Calculated properties

| formula | symmetry | system | method | result |
|---|---|---|---|---|
| LaCoAl4 | Pmma | temperature: 300, doping: 20 | a constant relaxation time in r²SCAN with spin-orbit coupling | n-type Seebeck coefficient S (CRTA, n = 10²⁰ cm⁻³, T = 300 K) -9 uV/K; Seebeck coefficient at 300 K and a hole concentration of 10²⁰ cm⁻³ in the constant relaxation time approximation -1 uV/K |
| ZrAuIn | F-43m | temperature: 300, doping: 20 | a constant relaxation time in r²SCAN with spin-orbit coupling | n-type Seebeck coefficient S (CRTA, n = 10²⁰ cm⁻³, T = 300 K) -134 uV/K; Seebeck coefficient at 300 K and a hole concentration of 10²⁰ cm⁻³ in the constant relaxation time approximation 213 uV/K |
| Ba2PtB10 | Pbam | temperature: 300, bands: hse06, doping: 20 | Boltzmann transport at a constant relaxation time (r²SCAN's bands fitted to HSE06's, with spin-orbit coupling) | n-type Seebeck coefficient S (CRTA, n = 10²⁰ cm⁻³, T = 300 K) -80 uV/K; electron m*_cond at n = 10²⁰ cm⁻³ and 300 K 0.33 m₀; n-type Nv*K* at 300 K and a carrier density of 10²⁰ cm⁻³ 2.5; (S²σ)_max for electron doping (CRTA, τ = 10 fs, T = 300 K) 5.5 μW/(cm K²); best-axis power factor S²σ at optimal electron doping at 300 K for a relaxation time of 10 fs 8.2 μW/(cm K²); ratio of the maximum n-type power factor along the best axis to the worst-axis power factor at the same carrier concentration and 300 K 4.0 |